hybrid DFT (HSE06) gives Pt on Ti's site in tetragonal BaTiO3 (P4mm) (remark: the perfect host is probably unstable at 0 K; this charge state isn't settled) a distance from the Pt atom to its nearest neighbour, O (charge 0) of 1.99 Å, a displacement of the Pt atom from the lattice site (charge 0) of 0.17 Å, a distance from the Pt atom to its nearest neighbour, O (charge -2) of 2.03 Å and a displacement of the Pt atom from the lattice site (charge -2) of 0.13 Å.